Simulation summary

| compound | space group | functional | result |
|---|---|---|---|
| Al2 Ba1 Mg1 Si1 | Imm2, orthorhombic | DFT (r2SCAN) | dNN(Al–Si) 2.56 Å; dNN(Mg–Si) 2.73 Å; dNN(Ba–Si) 3.49 Å |
| Au1 Cu1 Ga2 O4 | P-6m2, hexagonal | DFT (r2SCAN) | dNN(Cu–O) 1.85 Å; dNN(Ga–O) 1.99 Å; dNN(Au–O) 2.10 Å |
| Au1 Ga1 Sn3 | C2/c, monoclinic | DFT (r2SCAN) | dNN(Au–Sn) 2.77 Å; dNN(Au–Ga) 2.78 Å |
| C₁₂H₁₆F₆N₂O₄V₂ | P-1, triclinic | r2SCAN+rVV10 | dNN(V–F) 1.91 Å |
| La3Pt2Sn4 | C2/m | DFT (r2SCAN) | dNN(Pt–Sn) 2.61 Å; dNN(La–Pt) 3.18 Å |
| Al3 Rh1 S6 | R-3, rhombohedral | DFT (r2SCAN) | dNN(Al–S) 2.38 Å; dNN(Rh–S) 2.40 Å |
| K2 Se1 Te1 | Pnma, orthorhombic | r2SCAN+rVV10 | dNN(Te–Se) 2.88 Å; dNN(K–Se) 3.25 Å |
| Ag2 Ir1 Sc8 | C2/m, monoclinic | DFT (r2SCAN) | dNN(Sc–Ir) 2.68 Å; dNN(Sc–Ag) 2.70 Å |
| BaAu2F8 | I422 | DFT (r2SCAN) | dNN(Au–F) 1.93 Å; dNN(Ba–F) 2.69 Å |
| Ag3 F2 O1 | Pnma, orthorhombic | DFT (r2SCAN) | dNN(Ag–O) 2.17 Å; dNN(Ag–F) 2.29 Å |
| Y3Fe2Ge7 | Cmmm | DFT (r2SCAN) | dNN(Fe–Ge) 2.31 Å; dNN(Y–Ge) 2.97 Å |
| ScPd14Au | P4/mmm | DFT (r2SCAN) | distance between nearest palladium atoms 2.76 Å; dNN(Pd–Au) 2.78 Å; dNN(Sc–Pd) 2.78 Å |
| Al4 Au1 La2 Pd3 | P-4m2, tetragonal | DFT (r2SCAN) | dNN(Pd–Al) 2.51 Å; dNN(Au–Al) 2.57 Å; dNN(La–Pd) 3.37 Å |
| Co1 Mo12 Si3 | Pmmm, orthorhombic | DFT (r2SCAN) | distance between nearest molybdenum atoms 2.42 Å; dNN(Mo–Co) 2.72 Å; dNN(Mo–Si) 2.72 Å |
| Hf2 Zn9 Zr1 | R-3m, rhombohedral | DFT (r2SCAN) | distance between nearest zinc atoms 2.52 Å; dNN(Hf–Zn) 2.93 Å; dNN(Zr–Zn) 2.98 Å |
| Hf2 Ni1 V3 | R-3m, rhombohedral | DFT (r2SCAN) | distance between nearest vanadium atoms 2.51 Å; dNN(V–Ni) 2.58 Å; dNN(Hf–Ni) 2.94 Å |
| Cl8 I1 Tl5 | I-4, tetragonal | r2SCAN+rVV10 | dNN(I–Cl) 2.53 Å; dNN(Tl–Cl) 2.94 Å |
| Al2 La3 Si3 | Cmcm, orthorhombic | DFT (r2SCAN) | distance between nearest silicon atoms 2.35 Å; dNN(Al–Si) 2.49 Å; dNN(La–Si) 3.08 Å; dNN(La–Al) 3.16 Å |
| Br1 Li1 O3 | P2₁, monoclinic | r2SCAN+rVV10 | dNN(Br–O) 1.64 Å; dNN(Li–O) 1.90 Å |
| Mn2 Pd5 Pt1 | Pbam, orthorhombic | DFT (r2SCAN) | dNN(Mn–Pd) 2.75 Å; dNN(Mn–Pt) 2.75 Å; dNN(Pd–Pt) 2.76 Å |
| Au1 Ca2 Pd2 | Immm, orthorhombic | DFT (r2SCAN) | distance between nearest palladium atoms 2.66 Å; dNN(Pd–Au) 2.73 Å; dNN(Ca–Pd) 2.91 Å |
| Sr2ErReO6 | Fm-3m | DFT (r2SCAN) | dNN(Re–O) 1.95 Å; dNN(Er–O) 2.16 Å; dNN(Sr–O) 2.91 Å |
| Sc4BiSbTe2 | P2/m | r2SCAN+rVV10 | dNN(Sc–Sb) 2.89 Å; dNN(Sc–Bi) 2.94 Å; dNN(Sc–Te) 2.95 Å |
| Cr2 K2 Mn1 Te6 | C2/m, monoclinic | r2SCAN+rVV10 | dNN(Mn–Te) 2.73 Å; dNN(Cr–Te) 2.74 Å; dNN(K–Te) 3.47 Å |
| Au4 Nb1 Ti1 | P4/mmm, tetragonal | DFT (r2SCAN) | dNN(Ti–Au) 2.80 Å; dNN(Nb–Au) 2.87 Å |
| Au4 Cu5 Rh1 | P4/mmm, tetragonal | DFT (r2SCAN) | dNN(Rh–Cu) 2.58 Å; dNN(Cu–Au) 2.69 Å |
| N1 S3 Te4 Y8 | R-3m, rhombohedral | DFT (r2SCAN) | dNN(Y–N) 2.52 Å; dNN(Y–S) 2.71 Å; dNN(Y–Te) 3.08 Å |
| Ti9ZnBi2 | P4/mmm | DFT (r2SCAN) | distance between nearest titanium atoms 2.84 Å; dNN(Ti–Zn) 2.84 Å; dNN(Ti–Bi) 2.90 Å |
| TaAsO4 | Pc | DFT (r2SCAN) | dNN(As–O) 1.81 Å; dNN(Ta–O) 1.91 Å |
| Eu1 K2 O15 Ta5 | Pbam, orthorhombic | DFT (r2SCAN) | dNN(Ta–O) 1.90 Å; dNN(Eu–O) 2.53 Å; dNN(K–O) 2.82 Å |
| Lu1 Np1 O4 | P4/mmm, tetragonal | r2SCAN+U | dNN(Np–O) 2.26 Å; dNN(Lu–O) 2.31 Å |
| Er1 Mo2 O8 Tl1 | P-3m1, trigonal | DFT (r2SCAN) | dNN(Mo–O) 1.72 Å; dNN(Er–O) 2.21 Å; dNN(Tl–O) 2.97 Å |